Al(CH3)2F(a) → Al(CH3)2(a) + F(a) on RuAl(110)-Al/Ru; rev-vdW-DF2; transition-state Al–F bond length for the bond being broken: 2.27 Å; TS imaginary mode frequency with a frozen slab (absolute value): 98 1/cm; net Bader charge on the adsorbate in the activated complex: -0.06 e; zero-point vibrational energy correction to the forward reaction barrier: -0.03 eV
p(2×2) asymmetric-dimer phase of bare Si(100), band of the bend of CH bonded to two C and Hf (mixed with the C-C stretch of CH bonded to two C and Hf; antisymmetric deformation of CH3 bonded to N; the highest in wavenumber of 6 such; 2 modes per cell) at the reacting site after the step HfCp(NMe2)3 → Hf(C5H5)(NMe2)2* + NMe2*, slab model with a cell area of 1.2 nm²; rev-vdW-DF2 (remark: the product may have lower forms); mean harmonic wavenumber weighted by IR intensity: 1429 1/cm